## β-trisilicon tetranitride (P6_3/m, hexagonal), Ge dopant on a N site, at the N site with 3 Si neighbors (average distance 1.74 Å), spin moment 1 μB in the 0 charge state and 0 μB in the -1 charge state, with the 0 charge state in a metastable structure
DFT (r2SCAN) results
remark: one charge is never the lowest (negative U); it has rearranged away from the named sites; one vibration describes it poorly; such values missed their lab check
SHR in charge state 0, from the geometry of charge state -1: 51
energy of the effective phonon mode at charge 0, 1D configuration coordinate for the 0/-1 transition: 15 meV
SHR in charge state -1, from the geometry of charge state 0: 67
energy of the effective phonon mode at charge -1, 1D configuration coordinate for the 0/-1 transition: 18 meV
emission FWHM at 0 K for electron capture in charge state 0: 0.47 eV
FWHM at 0 K of the luminescence from hole capture by a centre of charge -1: 0.39 eV

## α-quartz silicon dioxide, Ag interstitial, net magnetization 0 μB (q = +1), 1 μB (q = 0)
HISS results
remark: one charge is never the lowest (negative U); one vibration describes it poorly; such values missed their lab check
SHR in charge state +1, from the geometry of charge state 0: 160
energy of the effective phonon mode at charge +1, 1D configuration coordinate for the +1/0 transition: 14 meV
SHR in charge state 0, from the geometry of charge state +1: 79
energy of the effective phonon mode at charge 0, 1D configuration coordinate for the +1/0 transition: 13 meV
FWHM at 0 K of the luminescence from hole capture by a centre of charge 0: 0.59 eV